Calculated properties

Formula; Case; Theory; Remark; Result
RhO(hfac) adsorbed on the Rh(211) surface; hfac: hexafluoroacetylacetonate; r2SCAN+rVV10//rev-vdW-DF2; "the same calculation in rev-vdW-DF2 missed its lab check; the slab's lower magnetic state isn't used"; ΔE_f (vs. Rh(s), H2O(g), CH4(g), HF(g), H2(g)) 8.68 eV
CH3C(C)C(CH3)CHO on Ru(10-15); -; optB88-vdW//rev-vdW-DF2; the same calculation in rev-vdW-DF2 missed its lab check; energy of formation from CH4(g), H2O(g) and H2(g) 3.96 eV
CH3O adsorbed on the Mo(110) surface precovered with 10.7 × 10^14 F atoms/cm²; surface cell area 1.12 nm²; RPBE//rev-vdW-DF2; "the same calculation in rev-vdW-DF2 missed its lab check on clean surfaces; the layer has a lower arrangement that the search missed"; "energy of formation from CH4(g), H2O(g) and H2(g) 0.44 eV; ΔΔE_ads vs. clean surface (positive = weaker binding) 0.13 eV"
low-density amorphous InGaZnO4 (5.53 g/cm³) with one O atom replaced by N; originally four-coordinate O site, 1.90 Å to Ga, 2.02 Å to Zn, 2.11 Å to In, 2.12 Å to Zn, Fermi level at the bottom of the conduction band, ½N2 and ½O2 as references; HISS; "a learned potential made the glass; not checked against measurements, and a related check on crystals missed; one site in one model"; "formation energy in charge state +1 6.15 eV; formation energy in charge state -1 3.62 eV"